First-principles data

first transition state encountered when liquid water cleaves the Si-O bond of Si(OH)F2-OSiH3 (a cluster representing SiO2), 3 further explicit waters, in pure water, associative path; at this point: Si-O forms by ωB97M-V/SMD//B3LYP-D4 → bond order (Wiberg) of the Si–O linkage to the departing fragment 0.72, IAO net charge q(Si) of the central atom 2.00 e, charge of the departing O atom in the intrinsic atomic orbital basis -1.02 e, Wiberg bond order (WBO) of the forming silicon–oxygen bond 0.23
the fourth intermediate in the aqueous cleavage of the Si-O bond of Si(OSiH3)F2-OSiH3 (a cluster model of SiO2) by acid hydrolysis with H3O⁺, 3 further explicit waters, etchant at 1 mol/L, associative path; at this point: adduct by ωB97M-V/SMD//B3LYP-D4 → bond order (Wiberg) of the Si–O linkage to the departing fragment 0.69, IAO net charge q(Si) of the central atom 1.99 e, charge of the departing O atom in the intrinsic atomic orbital basis -1.01 e
first transition state encountered when liquid water cleaves the Si-O bond of Si(OH)3-OSiH3 (a cluster representing SiO2), 2 further explicit waters, in pure water, associative path; at this point: Si-O forms by ωB97M-V/SMD//B3LYP-D4 → bond order (Wiberg) of the Si–O linkage to the departing fragment 0.64, IAO net charge q(Si) of the central atom 1.90 e, charge of the departing O atom in the intrinsic atomic orbital basis -1.04 e, Wiberg bond order (WBO) of the forming silicon–oxygen bond 0.23
intermediate that forms as the OH⁻ ion splits the Si–O bond of an aqueous Si(OSiH3)2F-OSiH3 cluster used to model SiO2, 3 further explicit waters, etchant at 1 mol/L, associative path; at this point: adduct by ωB97M-V/SMD//B3LYP-D4 → bond order (Wiberg) of the Si–O linkage to the departing fragment 0.53, IAO net charge q(Si) of the central atom 1.89 e, charge of the departing O atom in the intrinsic atomic orbital basis -1.01 e
the second transition state in the aqueous cleavage of the Si-O bond of Si(OH)2-O in the ring Si(OH)2O(Si(OH)2O) (a cluster model of strained SiO2) by HF, 3 further explicit waters, etchant at 1 mol/L, associative path; at this point: Si-O breaks and H transfer by ωB97M-V/SMD//B3LYP-D4 → bond order (Wiberg) of the Si–O linkage to the departing fragment 0.35, IAO net charge q(Si) of the central atom 1.95 e, charge of the departing O atom in the intrinsic atomic orbital basis -0.93 e
INT2 for Si–O bond cleavage in Si(OH)2F-OSi(OH)3 (SiO2 cluster model) by aqueous H2F3⁻, 3 further explicit waters, etchant at 1 mol/L, associative path; at this point: adduct by ωB97M-V/SMD//B3LYP-D4 → bond order (Wiberg) of the Si–O linkage to the departing fragment 0.36, IAO net charge q(Si) of the central atom 1.98 e, charge of the departing O atom in the intrinsic atomic orbital basis -0.88 e
fourth transition state in the aqueous cleavage of the Si-O bond of Si(OH)2-O in the ring Si(OH)2O(Si(OH)2O)3 (a cluster model of SiO2) by water, 3 further explicit waters, in pure water, associative path; at this point: Si-O breaks by ωB97M-V/SMD//B3LYP-D4 → bond order (Wiberg) of the Si–O linkage to the departing fragment 0.23, IAO net charge q(Si) of the central atom 1.91 e, charge of the departing O atom in the intrinsic atomic orbital basis -0.86 e
third transition state in the aqueous cleavage of the Si-O bond of Si(OH)2-O in the ring Si(OH)2O(SiH2O) (a cluster model of strained SiO2) by OH⁻, 3 further explicit waters, etchant at 1 mol/L, associative path; at this point: 2 H transfers by ωB97M-V/SMD//B3LYP-D4 → bond order (Wiberg) of the Si–O linkage to the departing fragment 0.51, IAO net charge q(Si) of the central atom 1.85 e, charge of the departing O atom in the intrinsic atomic orbital basis -1.08 e
first transition state in the aqueous cleavage of the Si-O bond of SiF3-OAs(OH)2 (a cluster model of arsenic-doped oxide) by OH⁻, 3 further explicit waters, etchant at 1 mol/L, associative path; at this point: Si-O forms and H transfer by ωB97M-V/SMD//B3LYP-D4 → bond order (Wiberg) of the Si–O linkage to the departing fragment 0.88, IAO net charge q(Si) of the central atom 2.05 e, charge of the departing O atom in the intrinsic atomic orbital basis -1.00 e, Wiberg bond order (WBO) of the forming silicon–oxygen bond 0.13
second transition state in the aqueous cleavage of the Si-O bond of Si(OSiH3)2(OH)-OSiH3 (a cluster model of SiO2) by HF2⁻ with NH4⁺, 3 further explicit waters, etchant at 1 mol/L, its parts already together, associative path; at this point: H transfer by ωB97M-V/SMD//B3LYP-D4 → bond order (Wiberg) of the Si–O linkage to the departing fragment 0.43, IAO net charge q(Si) of the central atom 1.90 e, charge of the departing O atom in the intrinsic atomic orbital basis -0.90 e
second intermediate in the aqueous cleavage of the Si-O bond of Si(OSiH3)3-OH (a cluster model of SiO2) by HF with acetic acid, 3 further explicit waters, etchant at 1 mol/L, its parts already together, associative path; at this point: adduct by ωB97M-V/SMD//B3LYP-D4 → bond order (Wiberg) of the Si–O linkage to the departing fragment 0.41, IAO net charge q(Si) of the central atom 1.91 e, charge of the departing O atom in the intrinsic atomic orbital basis -0.70 e, Si-F Wiberg bond order (new bond) 0.48
fifth transition state in the aqueous cleavage of the Si-O bond of SiF3-OPO(OH)2 (a cluster model of phosphosilicate glass) by HF2⁻, 3 further explicit waters, etchant at 1 mol/L, associative path; at this point: Si-F forms and H transfer by ωB97M-V/SMD//B3LYP-D4 → bond order (Wiberg) of the Si–O linkage to the departing fragment 0.60, IAO net charge q(Si) of the central atom 2.05 e, charge of the departing O atom in the intrinsic atomic orbital basis -0.98 e, Wiberg bond order (WBO) of the forming silicon–fluorine bond 0.04
intermediate in the aqueous cleavage of the Si-O bond of Si(OSiH3)2(CH3)-OSiH3 (a cluster model of a low-k organosilicate) by H2F3⁻, 3 further explicit waters, etchant at 1 mol/L, associative path; at this point: adduct by ωB97M-V/SMD//B3LYP-D4 → bond order (Wiberg) of the Si–O linkage to the departing fragment 0.48, IAO net charge q(Si) of the central atom 1.79 e, charge of the departing O atom in the intrinsic atomic orbital basis -0.98 e, Si-F Wiberg bond order (new bond) 0.44
first saddle point along the reaction coordinate for Si–O cleavage by HF2⁻ in water (SiO2 modeled as a Si(OH)3-OSi(OH)3 cluster), 1 further explicit water, etchant at 1 mol/L, associative path; at this point: Si-F forms by ωB97M-V/SMD//B3LYP-D4 → bond order (Wiberg) of the Si–O linkage to the departing fragment 0.64, IAO net charge q(Si) of the central atom 1.92 e, charge of the departing O atom in the intrinsic atomic orbital basis -1.04 e, Wiberg bond order (WBO) of the forming silicon–fluorine bond 0.22
first transition state in the aqueous cleavage of the Si-O bond of SiF3-OB(OH)2 (a cluster model of borosilicate glass) by HF, 3 further explicit waters, etchant at 1 mol/L, associative path; at this point: Si-F forms and H transfer by ωB97M-V/SMD//B3LYP-D4 → bond order (Wiberg) of the Si–O linkage to the departing fragment 0.75, IAO net charge q(Si) of the central atom 2.11 e, charge of the departing O atom in the intrinsic atomic orbital basis -0.87 e, Wiberg bond order (WBO) of the forming silicon–fluorine bond 0.15
first transition state in the aqueous cleavage of the Si-O bond of Si(CH3)3-OSiH3 (a cluster model of a low-k organosilicate) by acetic acid, 3 further explicit waters, etchant at 1 mol/L, associative path; at this point: Si-O forms by ωB97M-V/SMD//B3LYP-D4 → bond order (Wiberg) of the Si–O linkage to the departing fragment 0.47, IAO net charge q(Si) of the central atom 1.49 e, charge of the departing O atom in the intrinsic atomic orbital basis -0.99 e, Wiberg bond order (WBO) of the forming silicon–oxygen bond 0.26
first transition state in the aqueous cleavage of the Si-O bond of Si(CH3)3-OSi(OH)3 (a cluster model of a silylated oxide or low-k film) by water (helped by ethylenediamine), 3 further explicit waters, etchant at 1 mol/L, associative path; at this point: Si-O forms by ωB97M-V/SMD//B3LYP-D4 → bond order (Wiberg) of the Si–O linkage to the departing fragment 0.56, IAO net charge q(Si) of the central atom 1.52 e, charge of the departing O atom in the intrinsic atomic orbital basis -1.01 e, Wiberg bond order (WBO) of the forming silicon–oxygen bond 0.16
intermediate in the aqueous cleavage of the Si-O bond of Si(OH)3-OSiH3 (a cluster model of SiO2) by water (helped by NH3), 3 further explicit waters, etchant at 1 mol/L, associative path; at this point: adduct by ωB97M-V/SMD//B3LYP-D4 → bond order (Wiberg) of the Si–O linkage to the departing fragment 0.52, IAO net charge q(Si) of the central atom 1.85 e, charge of the departing O atom in the intrinsic atomic orbital basis -1.02 e
first intermediate in the aqueous cleavage of the Si-O bond of SiF3-OGe(OH)3 (a cluster model of SiGe's oxide) by F⁻, 3 further explicit waters, etchant at 1 mol/L, associative path; at this point: adduct by ωB97M-V/SMD//B3LYP-D4 → bond order (Wiberg) of the Si–O linkage to the departing fragment 0.71, IAO net charge q(Si) of the central atom 2.04 e, charge of the departing O atom in the intrinsic atomic orbital basis -0.99 e
second intermediate along the pathway by which HF breaks the Si–O bond of Si(OH)F2-OSiH3 (a cluster representing SiO2) in water, 3 further explicit waters, etchant at 1 mol/L, associative path; at this point: adduct by ωB97M-V/SMD//B3LYP-D4 → bond order (Wiberg) of the Si–O linkage to the departing fragment 0.39, IAO net charge q(Si) of the central atom 2.03 e, charge of the departing O atom in the intrinsic atomic orbital basis -0.86 e
first saddle point along the reaction coordinate for Si–O cleavage by HF2⁻ in water (SiO2 modeled as a SiF3-OSi(OH)F2 cluster), 3 further explicit waters, etchant at 1 mol/L, associative path; at this point: Si-F forms and 2 H transfers by ωB97M-V/SMD//B3LYP-D4 → bond order (Wiberg) of the Si–O linkage to the departing fragment 0.76, IAO net charge q(Si) of the central atom 2.12 e, charge of the departing O atom in the intrinsic atomic orbital basis -1.02 e, Wiberg bond order (WBO) of the forming silicon–fluorine bond 0.12
third transition state in the aqueous cleavage of the Si-O bond of Si(CH2Cl)(OH)2-OSiH3 (a cluster model of a low-k film or a silane's monolayer) by HF with H3O⁺, 3 further explicit waters, etchant at 1 mol/L, its parts already together, associative path; at this point: H transfer by ωB97M-V/SMD//B3LYP-D4 → bond order (Wiberg) of the Si–O linkage to the departing fragment 0.37, IAO net charge q(Si) of the central atom 1.84 e, charge of the departing O atom in the intrinsic atomic orbital basis -0.85 e
TS1 for Si–O cleavage by HCl in the SiO2 cluster model Si(OSiH3)(OH)2-OSiH3 in aqueous solution, 3 further explicit waters, etchant at 1 mol/L, its parts already together, associative path; at this point: Si-Cl forms and 2 H transfers by ωB97M-V/SMD//B3LYP-D4 → bond order (Wiberg) of the Si–O linkage to the departing fragment 0.44, IAO net charge q(Si) of the central atom 1.78 e, charge of the departing O atom in the intrinsic atomic orbital basis -0.88 e, Wiberg bond order (WBO) of the forming silicon–chlorine bond 0.55
intermediate in the aqueous cleavage of the Si-O bond of Si(OH)-O at a corner of the cage Si4O6, whose other corners bear H (a cluster model of SiO2) by HF2⁻, 3 further explicit waters, etchant at 1 mol/L, associative path; at this point: adduct by ωB97M-V/SMD//B3LYP-D4 → bond order (Wiberg) of the Si–O linkage to the departing fragment 0.47, IAO net charge q(Si) of the central atom 1.90 e, charge of the departing O atom in the intrinsic atomic orbital basis -1.03 e, Si-F Wiberg bond order (new bond) 0.52